Simulation summary

ZrRu2Sn (Fm-3m) | PBEsol | mean atomic volume 16.4 Å3/atom
magnesium zirconium nitride (MgZrN2) (R-3m, No. 166) | PBEsol | mean atomic volume 11.3 Å3/atom
NaAlSe2 (C2/c) | PBEsol | mean atomic volume 24.0 Å3/atom
Cs3RbAg2P2 (Pm) | r2SCAN+D4+SOC | mean atomic volume 33.7 Å3/atom